Computed values

Q: What does r2SCAN+rVV10 give for Cs3KAu2Bi2 (space group Pm)?
A: The electron DOS effective mass is 0.31 m_0, the CB effective density of states at 300 K is 4.3e+18 per cm³, the energy of the next conduction band above the lowest one is 0.33 eV, the hole eff. mass is 2.1 m_0, the valence band DOS mass is 2.1 m_0 and the NV (300 K) is 7.8e+19 per cm³.

Task: estimate the r2SCAN+U+rVV10 result for NaTlCo2Cl8 (space group P-1, no. 2).
Answer: electron DOS effective mass 14 m_0, CB effective density of states at 300 K 1.3e+21 per cm³, ΔE to next CB (same spin) 0.00 eV, hole eff. mass 4.8 m_0, valence band DOS mass 6.1 m_0 and NV (300 K) 3.8e+20 per cm³

Task: estimate the r2SCAN meta-GGA result for Ca2Ga2SiO6(OH)2 (space group I-42m, no. 121).
Answer: electron DOS effective mass 0.46 m_0, CB effective density of states at 300 K 7.9e+18 per cm³, energy of the next conduction band above the lowest one 2.69 eV, hole eff. mass 13 m_0, valence band DOS mass 21 m_0 and NV (300 K) 2.4e+21 per cm³

Task: estimate the r2SCAN meta-GGA result for Mg2HgS3 (space group Fdd2, no. 43).
Answer: electron DOS effective mass 0.27 m_0, CB effective density of states at 300 K 3.5e+18 per cm³, energy of the next conduction band above the lowest one 0.92 eV, hole eff. mass 1.5 m_0, valence band DOS mass 2.3 m_0 and NV (300 K) 8.6e+19 per cm³

Task: estimate the r2SCAN+U+rVV10 result for CaMnInCl5 (space group C2/c).
Answer: electron DOS effective mass 3.3 m_0, CB effective density of states at 300 K 1.5e+20 per cm³, ΔE to next CB (same spin) 0.20 eV, hole eff. mass 2.3 m_0, valence band DOS mass 2.4 m_0 and NV (300 K) 9.4e+19 per cm³

Q: What does r2SCAN meta-GGA give for Li2Pd3O4 (space group Immm, no. 71)?
A: The electron DOS effective mass is 5.8 m_0, the CB effective density of states at 300 K is 3.5e+20 per cm³, the energy of the next conduction band above the lowest one is 0.25 eV, the hole eff. mass is 0.72 m_0, the valence band DOS mass is 2.3 m_0 and the NV (300 K) is 9e+19 per cm³.

Q: What does r2SCAN meta-GGA give for RbDy(SeO4)2 (space group P-3, no. 147)?
A: The electron DOS effective mass is 0.60 m_0, the CB effective density of states at 300 K is 1.2e+19 per cm³, the energy of the next conduction band above the lowest one is 1.21 eV, the hole eff. mass is 10 m_0, the valence band DOS mass is 18 m_0 and the NV (300 K) is 1.9e+21 per cm³.

Task: estimate the r2SCAN+U+rVV10 result for MnNpCl5 (space group C2/c, no. 15).
Answer: electron DOS effective mass 19 m_0, CB effective density of states at 300 K 2.1e+21 per cm³, ΔE to next CB (same spin) 0.00 eV, energy offset to the CBM of the other spin channel 0.80 eV, hole eff. mass 4.4 m_0 and valence band DOS mass 6.6 m_0